Computed values

Task: estimate the DFT (r2SCAN) result for B1 Ba1 F1 O3 Zn1 [P-6].
Answer: high-frequency relative permittivity 2.90, min ω<sub>opt</sub>(Γ) 119 cm-1, frequency of the highest optical mode at the Γ point (LO–TO splitting included) 1348 cm-1, lowest polar phonon frequency 119 cm-1 and birefringence in the static limit 0.45

Q: What does DFT (r2SCAN) give for As1 Ca1 F2 Sc1 [P6<sub>3</sub>mc]?
A: The high-frequency relative permittivity is 5.99, the min ω<sub>opt</sub>(Γ) is 71 cm-1, the frequency of the highest optical mode at the Γ point (LO–TO splitting included) is 467 cm-1, the lowest polar phonon frequency is 125 cm-1 and the birefringence in the static limit is 1.44.

Task: estimate the r²SCANh result for Lu2Ge2O7 [C2/m].
Answer: high-frequency relative permittivity 3.21, min ω<sub>opt</sub>(Γ) 60 cm-1 and frequency of the highest optical mode at the Γ point (LO–TO splitting included) 1046 cm-1

Q: What does DFT (r2SCAN) give for Ca2ScTaO6 [P21/m]?
A: The high-frequency relative permittivity is 4.31, the min ω<sub>opt</sub>(Γ) is 85 cm-1, the frequency of the highest optical mode at the Γ point (LO–TO splitting included) is 828 cm-1, the average polar-mode frequency ⟨ω⟩ is 116 cm-1 and the smallest principal static dielectric constant is 25.6.

Task: estimate the hybrid DFT (HSE06) result for B1 Li1 Te2 [I-42d].
Answer: high-frequency relative permittivity 6.97, min ω<sub>opt</sub>(Γ) 64 cm-1 and frequency of the highest optical mode at the Γ point (LO–TO splitting included) 574 cm-1

Task: estimate the r²SCAN+U result for N1 Nb1 O3 Ti1 [C2/m].
Answer: high-frequency relative permittivity 6.49, min ω<sub>opt</sub>(Γ) 88 cm-1 and frequency of the highest optical mode at the Γ point (LO–TO splitting included) 941 cm-1

Q: What does r²SCANh give for Ge1 O6 Ti1 W1 [P1]?
A: The high-frequency relative permittivity is 5.93, the min ω<sub>opt</sub>(Γ) is 83 cm-1 and the frequency of the highest optical mode at the Γ point (LO–TO splitting included) is 973 cm-1.

Task: estimate the DFT (r2SCAN) result for Ba1 Mg1 O2 [P3<sub>1</sub>21].
Answer: high-frequency relative permittivity 3.40, min ω<sub>opt</sub>(Γ) 85 cm-1, frequency of the highest optical mode at the Γ point (LO–TO splitting included) 669 cm-1 and average polar-mode frequency ⟨ω⟩ 183 cm-1

Q: What does r²SCAN+U give for triclinic tungstia?
A: The high-frequency relative permittivity is 5.23, the min ω<sub>opt</sub>(Γ) is 48 cm-1, the frequency of the highest optical mode at the Γ point (LO–TO splitting included) is 1074 cm-1, the lowest polar phonon frequency is 48 cm-1 and the birefringence in the static limit is 5.85.
Measurements on WO3 (P21/c) find an electronic permittivity of 5 (300 K).

Q: What does DFT (r2SCAN) give for K3TaSeS3 [R3c]?
A: The high-frequency relative permittivity is 3.67.

Q: What does hybrid DFT (HSE06) give for Mg1 Nb2 O4 [Pnnm]?
A: The high-frequency relative permittivity is 8.08, the min ω<sub>opt</sub>(Γ) is 79 cm-1 and the frequency of the highest optical mode at the Γ point (LO–TO splitting included) is 755 cm-1.

Task: estimate the HSE06, on the structure from r²SCAN+U result for K1 La1 Mn2 O6 [Fm-3m].
Answer: high-frequency relative permittivity 7.52

Q: What does DFT (r2SCAN) give for Nd2Zr3O9 [P-1]?
A: The high-frequency relative permittivity is 4.67, the min ω<sub>opt</sub>(Γ) is 75 cm-1, the frequency of the highest optical mode at the Γ point (LO–TO splitting included) is 776 cm-1 and the average polar-mode frequency ⟨ω⟩ is 145 cm-1.

Q: What does DFT (r2SCAN) give for Mg7 Pb25 S24 Se8 [R3m]?
A: The high-frequency relative permittivity is 11.54.

Task: estimate the r²SCANh result for Ca7(CN2)3F8 [R-3m].
Answer: high-frequency relative permittivity 2.51, min ω<sub>opt</sub>(Γ) 19 cm-1 and frequency of the highest optical mode at the Γ point (LO–TO splitting included) 2241 cm-1

Q: What does hybrid DFT (HSE06) give for B1 Ge1 Li1 O3 [P6<sub>3</sub>]?
A: The high-frequency relative permittivity is 2.66, the min ω<sub>opt</sub>(Γ) is 37 cm-1 and the frequency of the highest optical mode at the Γ point (LO–TO splitting included) is 1396 cm-1.